compound	symmetry	system	theory	volume [Å³ per atom]
BClBrI	P2₁/m, No. 11	+1% biaxial strain in the (010) plane	PET-MAD-S 1.6+D3(BJ) (machine-learned potential)	32.2